Calculated properties

crystal & symmetry & method & m$_e$* [m_e] \\
\hline
PbSb2O6-type SrSb2O6 & P-31m & r²SCAN+rVV10 & 0.42 \\
AgCs$_2$GeCl$_5$ & Ima2, orthorhombic & r2SCAN & 0.84 \\
AuBiCs$_2$Br$_6$ & Fm$\bar{3}$m, cubic & r²SCAN+rVV10 & 0.23 \\
ZnHgTl$_2$S$_4$ & P3m1, trigonal & r²SCAN+rVV10 & 0.14 \\
NaInO$_2$ (sodium indate) & R$\bar{3}$m, rhombohedral & r2SCAN & 0.31 \\
antiperovskite Mg$_3$SbN & - & r²SCAN+rVV10 & 0.24 \\
LiZn2InS4 & I-42m & r2SCAN & 0.26 \\
Ga2GeO5 & P-1 & r2SCAN & 0.30 \\